Calculated properties

Crystal  Symmetry  System  Method  Remark  Result
sapphire (Al₂O₃)  -  Hf_{Al}-Hf_{Al} associate, in its lowest form at each charge  HSE06  the supercell may bias an open shell's anisotropy; not checked against measurements  lowest principal value of the elastic dipole (positive if it expands the crystal) (charge -1, Fermi level at the valence band top) 30.0 eV; middle principal value of the elastic dipole (positive if it expands the crystal) (charge -1, Fermi level at the valence band top) 40.5 eV; highest principal value of the elastic dipole (positive if it expands the crystal) (charge -1, Fermi level at the valence band top) 52.4 eV
monoclinic HfO₂  P2₁/c, No. 14  Y_{Hf}-V_{O} associate, in its lowest form at each charge  r²SCAN  not checked against measurements  lowest principal value of the elastic dipole (positive if it expands the crystal) (charge -1, Fermi level at the valence band top) 2.4 eV; middle principal value of the elastic dipole (positive if it expands the crystal) (charge -1, Fermi level at the valence band top) 5.6 eV; highest principal value of the elastic dipole (positive if it expands the crystal) (charge -1, Fermi level at the valence band top) 11.2 eV
4H-SiC  -  F_{C}-Ga_{Si} associate, in its lowest form at each charge  r²SCAN  not checked against measurements  lowest principal value of the elastic dipole (positive if it expands the crystal) (charge 0) -0.9 eV; middle principal value of the elastic dipole (positive if it expands the crystal) (charge 0) 10.1 eV; highest principal value of the elastic dipole (positive if it expands the crystal) (charge 0) 26.5 eV
GaN (gallium nitride)  -  Ca_{Ga}-Mn_{Ga} associate, in its lowest form at each charge  DD-r²SCAN  not checked against measurements  lowest principal value of the elastic dipole (positive if it expands the crystal) (charge 0) 7.6 eV; middle principal value of the elastic dipole (positive if it expands the crystal) (charge 0) 13.7 eV; highest principal value of the elastic dipole (positive if it expands the crystal) (charge 0) 17.9 eV